clean W(110) surface, reaction [C6H6N]* + AlCl3 → Cl* + [C6H6N]AlCl2* at a full inhibitor layer of aniline (bound by aniline → C6H6N* + ½ H2; 2.7 per nm²), A = 1.48 nm², P = 10 Pa by transition-state theory on rev-vdW-DF2//r2SCAN+rVV10 (remark: not checked against measurements; the product can fall back, so it assumes a further step that takes 1 s; with estimated vibrations) => log10 of the net rate per site in s⁻¹, ignoring competing reactions (150 °C) -3.7, log10 of the net rate per site in s⁻¹, ignoring competing reactions (250 °C) -3.0, log10 of the net rate per site in s⁻¹, ignoring competing reactions (350 °C) -3.0